Ta3Co3GaSiAs [C222] | r2SCAN meta-GGA | ρ 11.01 g/cc | decomposition energy (negative if stable) 26 meV per atom | energy of cohesion 5.89 eV/atom
HfRuIrIn [F-43m] | r2SCAN meta-GGA | ρ 14.63 g/cc | decomposition energy (negative if stable) -45 meV per atom | energy of cohesion 6.25 eV/atom | D(E_F) 0.08 per eV per atom